First-principles data

formula & case & theory & remark & a_iso(⁹¹Zr) [MHz] \\
\hline
m-zirconium dioxide & point defect Ir_{Zr}, charge +1, spin 1, about C1 symmetry, nucleus: Zr with 7 O at 2.04 to 2.27 Å, 3.21 Å from the atom with the most spin & DD-PBE0 on HSE06 geometries & hardly checked against measurements for such a metal; the ground state is unsure; the isotropic part is numerically unsure by about 3 MHz; the isotropic part lacks core polarization & -10.8 \\